DFT results

| compound | space group | functional | remark | result | lab value |
|---|---|---|---|---|---|
| AgZnInF6 | R3 | r²SCAN+rVV10 | or more | largest principal effective mass of holes 50 m_0 | - |
| Zr3SnO8 | Pc | a calculation of effective masses (r²SCAN on HSE06's structure, without spin-orbit coupling) | or more | largest principal effective mass of holes 50 m_0 | - |
| PbS | P4/ncc | r²SCAN | - | largest principal effective mass of holes 2.21 m_0; splitting between the top two valence bands at the VBM 0.07 eV; smallest energy separation to the next band among states near the valence band maximum 0.00 eV; splitting between the spin-up and spin-down valence band maxima 0.00 eV | PbS (Fm-3m): hole mass = 0.1 m_e (approximate) |
| Cs2Pd3PtSe6 | R-3m | r²SCAN+rVV10 | - | largest principal effective mass of holes 8.51 m_0; splitting between the top two valence bands at the VBM 0.21 eV; smallest energy separation to the next band among states near the valence band maximum 0.00 eV; splitting between the spin-up and spin-down valence band maxima 0.00 eV | - |
| MgGa2SiAs4 | I-4 | r²SCAN+rVV10 | - | largest principal effective mass of holes 0.51 m_0; splitting between the top two valence bands at the VBM 0.00 eV; smallest energy separation to the next band among states near the valence band maximum 0.00 eV; splitting between the spin-up and spin-down valence band maxima 0.00 eV | - |
| MnAlSi | P4/mmm | r²SCAN+rVV10 | or more | largest principal effective mass of holes 50 m_0 | - |
| ScSnS3 | R-3 | r²SCAN | - | largest principal effective mass of holes 2.26 m_0; splitting between the top two valence bands at the VBM 1.06 eV; smallest energy separation to the next band among states near the valence band maximum 0.68 eV; splitting between the spin-up and spin-down valence band maxima 0.00 eV | - |